When a Ga atom (with a share of the trapped electrons; neighbours O at 1.91, 2.01, 2.01, 2.09 and 2.13 Å; nearest metal Ga at 2.73 Å; 1.72 Å from the defect) at an O vacancy (charge 0; the missing O was bonded to 4 Ga; nearest metals Ga at 1.2 Å, Ga at 1.7 Å, Ga at 2.2 Å, Ga at 2.5 Å and Ga at 3.5 Å) in a-Ga2O3 is calculated with r2SCAN ΔSCF (remark: not checked against measurements; a learned potential made the glass), the Ga 2p binding energy relative to the average for gallium in the defect-free film is -0.54 eV.
When a Ga atom (with a share of the trapped electrons; neighbours O at 1.86, 1.90 and 1.95 Å; nearest metal Zn at 2.40 Å; 4.0 Å from the defect) at interstitial H (charge -1; as a hydroxyl; nearest metals Zn at 2.4 Å, Ga at 2.4 Å, Zn at 2.4 Å, Zn at 2.6 Å and Ga at 3.2 Å) in a-Ga-Zn-O (cation ratio Ga:Zn = 1:1) is calculated with HSE06 ΔSCF on r2SCAN geometries (remark: not checked against measurements; a learned potential made the glass; metals trap two of the electrons; includes a lasting rearrangement of the glass; without the cell's charged background, about 0.2 eV higher per unit of positive charge), the Ga 2p binding energy relative to the average for gallium in the defect-free film is -0.72 eV.